compound, space group, case, experiment, functional, remark, result
GaAlAsSb, R3m, -, -, DFT (PBE), -, frequency of the lowest Γ-point optical mode (negative values denote imaginary frequencies) 49.92 cm-1
CuAu-ordered GaInP2, P-4m2, +2.4% (001) biaxial strain, -, DFT (LDA), -, energy difference ΔE with respect to the unstrained lattice 8.624 meV/atom; average of the two in-plane principal stresses (tension taken as positive) 2.548 GPa
ZrCrN2 (zirconium chromium nitride), P-3m1, -, -, MACE-MPA-0 (machine-learned potential), not the ground state, cell volume per atom 10.8 A^3/atom
TaWMoN3, P-6, -, -, DFT (PBEsol), -, calculated band gap E_g 0.00 eV
InAl4GaN6 (indium aluminum gallium nitride), P3m1, -, -, PET-OMat-S (machine-learned potential), -, heat of formation -0.99 eV atom⁻¹
PtTe2, -, "sheet, +1% biaxial strain in its plane", -, DFT (PBEsol), -, frequency of the lowest Γ-point optical mode (negative values denote imaginary frequencies) 130.7 cm-1
LaMn5As3 (lanthanum manganese arsenide), Cmcm, -, -, DFT (PBE), -, largest local spin magnetic moment μ_spin 2.230 μB
Hf3ZrN4, I4/mmm, +1.2% biaxial strain in the (110) plane, -, DFT (PBE), -, cell volume per atom 12.0 A^3/atom
Ge3Si, P-4m2, -1% strain applied along the [001] axis, -, GFN1-xTB (tight binding), without LO-TO splitting, highest Γ-point phonon frequency 321 cm-1
Mn2Co2N, P4/mmm, "+2% biaxial strain in the (110) plane, other dimensions held", -, WC, -, net magnetic moment μ 1.35 μB per atom
Ge7Si, P3m1, +1% (0001) biaxial strain, -, DFT (PBE), -, energy difference ΔE with respect to the unstrained lattice 2.112 meV/atom; average of the two in-plane principal stresses (tension taken as positive) 1.391 GPa
Fe6Cd2CN, P4/mmm, -, -, SevenNet-0 (machine-learned potential), -, cell volume per atom 11.6 A^3/atom
MgI2O6, P3, +1.6% biaxial strain in the (0001) plane, -, PBE+D3(BJ), -, energy difference ΔE with respect to the unstrained lattice 2.352 meV/atom; average of the two in-plane principal stresses (tension taken as positive) 1.798 GPa
BiSbTe3, -, "2D sheet, -0.75% in-plane uniaxial strain perpendicular to the shortest lattice vector", -, CHGNet 0.3.0 (machine-learned potential), -, "energy difference ΔE with respect to the unstrained lattice 0.088 meV/atom; σ_2D (uniaxial, tensile positive) -0.119 N/m"
KCeCo2O6, P4/mmm, -, -, DFT (PBEsol), -, density of states within about 0.2 eV of the Fermi energy 0.463 states/eV per atom; spin polarisation of the electronic states near the Fermi level -51.21 %; largest local spin magnetic moment μ_spin 1.331 μB
Ba4PbSn5O15 (barium lead tin oxide), P4/mmm, +2.25% [100]/[001] shear strain, -, LAK, -, electron effective mass m* 0.24 m_0
SrBaZr2O6 (strontium barium zirconium oxide), P4/mmm, -, -, MACE-MPA-0 (machine-learned potential), -, heat of formation -3.36 eV atom⁻¹
NbWSe2Te2, P3m1, +3% (0001) biaxial strain, -, rev-vdW-DF2, -, density of states within about 0.2 eV of the Fermi energy 0.576 states/eV per atom; energy difference ΔE with respect to the unstrained lattice 19.46 meV/atom; average of the two in-plane principal stresses (tension taken as positive) 4.377 GPa
Hf2CN, P4/mmm, -, -, DFT (PBEsol), -, density of states within about 0.2 eV of the Fermi energy 0.216 states/eV per atom; ⟨v_F⟩ 9.121 10⁵ m/s
Cd4CrAlO7 (cadmium chromium aluminum oxide), P63/mmc, -, -, PBE+U, -, cell volume per atom 13.9 A^3/atom
InGa2AlO6 (indium gallium aluminum oxide), R3, -0.5% (0001) biaxial strain, -, DFT (PBE), -, lattice strain perpendicular to the (0001) planes 0.358 %
VSSe, P3m1, -, -, PBE+D3(BJ), -, net magnetic moment μ 0.24 μB per atom
Al5P3As2, R3m, -, -, DFT (PBEsol), -, harmonic mean of the directional hole effective masses 0.341 m_0
AlCu intermetallic, Pm-3m, -, -, DFT (PBEsol), -, density of states within about 0.2 eV of the Fermi energy 0.344 states/eV per atom; ⟨v_F⟩ 9.033 10⁵ m/s
Mn3Co3Sn2 intermetallic, Amm2, -3% (001) biaxial strain, -, CHGNet 0.3.0 (machine-learned potential), -, energy difference ΔE with respect to the unstrained lattice 7.152 meV/atom; average of the two in-plane principal stresses (tension taken as positive) -2.467 GPa
Ti5NiBSi2, Amm2, -, -, WC, -, cell volume per atom 13.6 A^3/atom
cotunnite HfO2, Pnma, at 1.5 GPa, HfO2 (phase not stated): band gap = 6.0 eV (gate oxide), PBE0@PBE, -, calculated band gap E_g 5.85 eV
BiGaSe2Te, P3m1, -, -, r2SCAN+D3(BJ), -, ρ 6.928 g/cm³; mean distance to the closest neighbouring atom 2.800 Å; length of lattice vector a 4.018 Å; mean distance between the bismuth site and the 6 closest atoms 2.965 Å
ZrTa5C6, P-3m1, -, -, PET-OMAD-S (machine-learned potential), without LO-TO splitting, highest Γ-point phonon frequency 700 cm-1
Ru2Co2CuAl3 intermetallic, P2/m, -, -, DFT (PBE), -, minimum first-shell coordination distance d_min of Co 2.496 Å; longest Co bond length in the first coordination shell 2.546 Å
WMo2ReS8, Pmm2, -2.4% uniaxial strain along [010], -, GFN1-xTB (tight binding), doubtful: it relaxed to a cell whose proportions differ from the given one's by over 8%, density of states within about 0.4 eV of the Fermi energy 0.212 states/eV per atom; energy difference ΔE with respect to the unstrained lattice 2.827 meV/atom; applied uniaxial stress (σ > 0 for tension) -2.312 GPa
Fe3NiB4 (iron nickel boride), Pmn21, -, -, SCAN, -, net magnetic moment μ 0.53 μB per atom